crystal  space group  system  functional  remark  result
triclinic C4N5Se3  P-1  -2% (001) biaxial strain  r2SCAN+rVV10  doubtful: the average over energy may be far from the value at the Fermi level itself, and can even change the other way  near-Fermi-level density of states (DOS, window half-width ≈ 0.4 eV) 0.173 states/eV per atom
monoclinic HgAu2SiSSe3  Cm  -  DFT-PBEsol  -  volume 23.6 Å3/atom